With B3LYP-D4/C-PCM, we obtain for the first transition state in the aqueous cleavage of the Si-As bond of SiH2(OH)-AsH2 (a cluster model of arsenic-doped silicon) by HF with H3O⁺ (3 further explicit waters, etchant at 1 mol/L, its parts already together, associative path; at this point: Si-F forms and 3 H transfers) a Si–As_LG distance (LG: leaving group) of 2.382 angstrom, an imaginary-mode frequency νi (magnitude) of 233 1/cm, a length of the partially formed Si-F bond of 2.206 angstrom and a ∠(forming bond, bond to LG) of 85 degrees.